Simulation summary

[PET-OMat-S (machine-learned potential)] RuNi3Pt2 (space group P3m1): bulk modulus B = 227 GPa